First-principles data

Within RPBE//r2SCAN+rVV10, the reaction O-SiH(NMe2)2* + H2O → O-SiH(NMe2)(OH)* + HNMe2 (co-reactant's ligand exchange; following O-H* + SiH(NMe2)3 → O-SiH(NMe2)2* + HNMe2; the grafted Si is bonded to one O of the surface) on hydroxylated α-cristobalite SiO₂(101) with 4.9 single silanols per nm² (1.63 nm² cell) (remark: r2SCAN+rVV10 missed its lab check on barriers; a higher saddle may lie on the way; other bonds change too; the by-product is still bonded) is found to have an Eb,rev referenced to the adsorbed products of 0.55 eV.